crystal & system & functional & remark & calculated energy gap [eV] \\
\hline
perovskite SrTiO3 with 2 Ba for Sr and 2 Zr for Ti in 8 formula units & one quasi-random cell, stress-free, space group Cc & DD-PBE0 on r2SCAN+rVV10 geometries & not checked against measurements & 4.03 \\